Simulation summary

| compound | symmetry | functional | result |
|---|---|---|---|
| NiCo₂ScB | P4/mmm, tetragonal | r²SCAN | nearest neighbours (Co–B) 1.93 Å; nearest neighbours (Ni–B) 1.94 Å; nearest neighbours (Sc–Ni) 2.73 Å |
| GaZr₄Sb | P4/mcc, tetragonal | r²SCAN | plasma frequency 2.93 eV; rms Fermi velocity 3.83 ×10⁵ m/s; resistivity times mean free path 24.1 ×10⁻¹⁶ Ω m²; lowest plasma frequency 2.43 eV; highest plasma frequency 3.73 eV; resistivity times mean free path along best axis 16.6 ×10⁻¹⁶ Ω m² |
| Al₁₁MnSr | C2/m, monoclinic | r²SCAN | states at the Fermi level per eV per atom of its element (Sr 4d) 0.34; states at the Fermi level per eV per atom of its element (Mn 3d) 0.83; states at the Fermi level per eV per atom of its element (Al 3p) 0.23 |
| Sn₂RhY | Cmcm, orthorhombic | r²SCAN | electrons per atom (filled shells, Y 4d) 2.1; band centre from the Fermi level (filled shells, Y 4d) -2.70 eV; electrons per atom (filled shells, Rh 4d) 8.5; band centre from the Fermi level (filled shells, Rh 4d) -2.75 eV; electrons per atom (filled shells, Sn 5s) 1.3; band centre from the Fermi level (filled shells, Sn 5s) -8.06 eV |
| Pt2AuZn4 | Cmmm | r²SCAN | formation energy -0.46 eV per atom |
| YSc3Ag2 | Pmc21 | r²SCAN | interband ε2 (0.5 eV) 52; interband ε2 (0.75 eV) 38; interband ε2 (1 eV) 32; interband ε2 (1.25 eV) 29; interband ε2 (1.5 eV) 24; interband ε2 (2 eV) 13 |
| Ca2Mg2Zn | C2/c | r²SCAN | resistivity times mean free path along worst axis 27.9 ×10⁻¹⁶ Ω m² |
| HfCa₇N₆ | Ibam, orthorhombic | r2SCAN shifted to the HSE06 gap | refractive index at long wavelengths 2.32; electronic permittivity 5.39; refractive index at 589 nm 2.49; birefringence at long wavelengths 0.044; birefringence at 589 nm 0.046; onset of direct absorption at 1 per μm 2.55 eV |
| Sc2HfAgN | P4/mmm | r²SCAN | states at Fermi level with spin-orbit coupling 0.63 per eV per atom |
| La₅CaS₆ | C2/m, monoclinic | r2SCAN+rVV10 | daylight through a 10 nm film 79 %; width of hyperbolic range 0.00 eV; mean interband ε2 from 800 to 2500 nm 8.4 |
| Pt₂FeV | P4/mmm, tetragonal | r²SCAN | interband ε2 (0.5 eV) 56; interband ε2 (0.75 eV) 53; interband ε2 (1 eV) 49; interband ε2 (1.25 eV) 41; interband ε2 (1.5 eV) 37; interband ε2 (2 eV) 36 |
| Zn₂RuY | Pnma, orthorhombic | r²SCAN | reflectance (450 nm) 50 %; reflectance (550 nm) 52 %; reflectance (633 nm) 55 %; reflectance (650 nm) 56 % |
| Y₅CaSe₆ | C2/m, monoclinic | r²SCAN | states at the Fermi level 0.42 per eV per atom |
| TiU₂S₅ | Pnma, orthorhombic | r²SCAN | magnetisation 0.44 T; spin polarisation at Fermi level 100 % |
| Ni3Cu4Zn | C2/m | r²SCAN | electrons per atom (filled shells, Ni 3d) 9.0; band centre from the Fermi level (filled shells, Ni 3d) -1.69 eV; electrons per atom (filled shells, Cu 3d) 9.8; band centre from the Fermi level (filled shells, Cu 3d) -3.07 eV; electrons per atom (filled shells, Zn 3d) 10; band centre from the Fermi level (filled shells, Zn 3d) -7.67 eV |
| GaCr₄C₂As | P-6m2, hexagonal | r²SCAN | formation energy -0.10 eV per atom |